DFT results

Compound  Symmetry  Method  Remark  Result
MnNb8O7  P4/mmm  DFT-r2SCAN  -  shear modulus G 130 GPa; modulus of elasticity 332 GPa
Hg2OS  P1  r2SCAN+rVV10  -  mean atomic volume 20.8 Å3/atom
InMoO6  C2/m  r2SCAN+rVV10  -  calculated minimum direct band gap 2.90 eV
Sc3RhB2  Cm  DFT-r2SCAN  -  mean atomic volume 14.9 Å3/atom
ZnWSiN4  R3m  DFT-r2SCAN  the magnetic order is undecided  max. atomic moment 0.09 μB; volume magnetization μ0M 0.04 T; absolute value of the spin polarization at EF 47 %; min(E_non-FM) − EFM 4 meV per magnetic atom
CuMoF5  C2/c  DFT-HSE06  -  mean atomic volume 14.2 Å3/atom
Cr2Sn2S5  P2/c  HSE06+D3  -  mean atomic volume 20.2 Å3/atom
TiSi2N4  Pnma  r2SCAN+rVV10  -  heat of formation -1.39 eV/atom